Calculated properties

Task: estimate the RPBE on r2SCAN geometries result for dissolved Fe in TaC [Fm-3m] (rich limits set by the pure elements or spontaneous vacancies, ignoring other compounds) (remark: the same calculation in r2SCAN missed its lab check).
Answer: equilibrium activation energy Q for diffusion via Ta vacancies in the Ta-rich limit, measured from its lowest-energy site 6.69 eV, activation energy for C-vacancy-mediated diffusion at equilibrium under Ta-rich conditions, referenced to the most stable site 3.59 eV, activation energy for Ta-vacancy-mediated diffusion at equilibrium under C-rich conditions, referenced to the most stable site 6.27 eV and equilibrium activation energy Q for diffusion via C vacancies in the C-rich limit, measured from its lowest-energy site 4.83 eV

Task: estimate the RPBE on r2SCAN geometries result for Be dissolved in tantalum hemicarbide [P-3m1] (chemical potentials bounded by the elemental phases or spontaneous vacancy formation, competing compounds not considered) (remark: the same calculation in r2SCAN missed its lab check).
Answer: equilibrium activation energy Q for diffusion via Ta vacancies in the Ta-rich limit, measured from its lowest-energy site 9.29 eV and activation energy for Ta-vacancy-mediated diffusion at equilibrium under C-rich conditions, referenced to the most stable site 6.92 eV

Task: estimate the PBEsol on r2SCAN geometries result for Zr dissolved in tantalum disilicide [P6222] (chemical potentials bounded by the elemental phases or spontaneous vacancy formation, competing compounds not considered) (remark: the same calculation in r2SCAN missed its lab check; this route is in doubt).
Answer: equilibrium activation energy Q for diffusion via Ta vacancies in the Ta-rich limit, measured from its lowest-energy site 8.84 eV and activation energy for Ta-vacancy-mediated diffusion at equilibrium under Si-rich conditions, referenced to the most stable site 7.10 eV